Calculated properties

orthorhombic NiZrSnO₆ (P2₁2₁2) / r²SCAN+U+rVV10 / density: 6.10 g/cm³ / energy above competing phases: 117 meV/atom
orthorhombic RbCdInBi₂ (010) surface (Cmme) / r²SCAN / work function: 2.22 eV
orthorhombic LaCoSi₂ (131) surface (Cmcm) / r²SCAN / surface energy: 1.24 J/m2
tetragonal Mg₂MnVO₄ (I4̄m2) / r²SCAN+U / volume: 9.9 Å³/atom
trigonal V₉InSn₂ (P3̄c1) / r²SCAN / net magnetic moment: 0.00 μB/atom
triclinic NiAu₂ZrO₄ (P1̄) / r²SCAN+U / volume: 13.4 Å³/atom
monoclinic Ta₂Se₅ (Pm) / r²SCAN+rVV10 / formation energy: -0.81 eV/atom
rhombohedral NiCo₂SnO₆ (R3) / r²SCAN+U+rVV10 / calculated band gap: 2.28 eV
orthorhombic CrGa (Pnma) / r²SCAN / formation energy: -0.05 eV/atom
monoclinic GaC₃N₅ (Pm) / r²SCAN+rVV10 / formation energy: -0.09 eV/atom
monoclinic PtGaSbS₆ (P2/c), spin-paired calculation / r²SCAN+rVV10 / density: 5.16 g/cm³ / cohesive energy: 3.78 eV/atom
TiTaN3 (Pnma) / r²SCAN / formation energy: -1.33 eV/atom